Simulation summary

Q: What does LAK on r2SCAN geometries give for an H atom (of a hydroxyl; nearest O at 0.984 and 1.83 Å; its O has Ga at 1.89 Å (which has 4 O), In at 2.25 Å (6 O)) at interstitial H (charge -1; as a hydroxyl; nearest metals Ga at 2.5 Å, In at 2.7 Å, In at 2.9 Å, In at 2.9 Å and Zn at 3.0 Å) in InGaZnO4 in the amorphous state (remark: such values missed their lab check, which had only other elements; a learned potential made the glass; it may ionize in a larger cell; metals trap two of the electrons, and in HSE06 such forms are almost never as stable as charge +1; includes a lasting rearrangement of the glass)?
A: The NQCC C_Q for ²H is 0.232 MHz and the quadrupolar asymmetry parameter ηQ is 0.05.

Q: What does HSE06 on r2SCAN geometries give for an H atom (neighbours In at 1.89 Å (which has 5 O), In at 1.93 Å (4 O); nearest O at 2.46 and 2.58 Å) at an O vacancy holding two H (charge 0; as two H on metals; the missing O was bonded to 3 In; nearest metals In at 1.9 Å, In at 2.2 Å, In at 2.3 Å, Zn at 2.9 Å and Zn at 3.2 Å) in amorphous 4:2:3 indium-gallium-zinc oxide (remark: such values missed their lab check, which had only other elements; a learned potential made the glass)?
A: The NQCC C_Q for ²H is 0.070 MHz and the quadrupolar asymmetry parameter ηQ is 0.04.

Task: estimate the r2SCAN meta-GGA result for an H atom (neighbours In at 1.82 Å (which has 5 O), In at 2.15 Å (5 O); nearest O at 2.75 and 2.76 Å) at interstitial H (charge -1; as H on metal; nearest metals In at 1.8 Å, In at 2.1 Å, In at 2.9 Å, In at 2.9 Å and In at 3.2 Å) in amorphous 10:1:1 indium-gallium-zinc oxide (remark: such values missed their lab check, which had only other elements; a learned potential made the glass; usually not the lowest form at this charge).
Answer: NQCC C_Q for ²H 0.051 MHz and quadrupolar asymmetry parameter ηQ 0.29

Q: What does HSE06 on r2SCAN geometries give for an H atom (of a hydroxyl; nearest O at 0.999 and 1.64 Å; its O has Ga at 1.88 Å (which has 4 O), Ga at 2.12 Å (5 O), In at 2.39 Å (6 O)) at interstitial H (charge +1; as a hydroxyl; nearest metals Ga at 2.3 Å, Ga at 2.3 Å, Ga at 2.5 Å, Ga at 2.9 Å and In at 3.2 Å) in amorphous In-Ga oxide (In:Ga = 1:1) (remark: such values missed their lab check, which had only other elements; a learned potential made the glass)?
A: The NQCC C_Q for ²H is 0.193 MHz and the quadrupolar asymmetry parameter ηQ is 0.04.